{"compound": "the aqueous cleavage of the B-O bond of B(OH)2-OSi(OH)3 (a cluster model of borosilicate glass) by acid hydrolysis with H3O⁺", "system": "6 further explicit waters, etchant at 1 mol/L, associative path", "method": "r2SCAN-D4/SMD//B3LYP-D4", "remark": "this method missed its lab check; in ωB97M-V/SMD it lies below a neighboring minimum, so is no barrier from that side; probably too high, as the hydronium must stay beside the bond", "Gibbs free energy of TS2 (2 H transfers) relative to the separated reactants at 25 °C [kJ mol⁻¹]": 38.5, "Gibbs energy ΔG at 25 °C of transition state 3 (boron–oxygen bond cleavage accompanied by hydrogen transfer) referenced to infinitely separated reactants [kJ mol⁻¹]": 41.5}
{"compound": "aqueous cleavage of the Si-O bond of Si(OH)3-OB(OH)3⁻ (a cluster model of borosilicate glass) by HF with H3PO4", "system": "with 3 extra water molecules treated explicitly, 1 mol L⁻¹ preassembled etchant, via an associative pathway", "method": "r2SCAN-D4/SMD//B3LYP-D4", "remark": "this method missed its lab check; in ωB97M-V/SMD it lies below a neighboring minimum, so is no barrier from that side", "G_rel of the 2nd TS (H transfer, 25 °C, reference: reactants at infinite separation) [kJ mol⁻¹]": -3.9}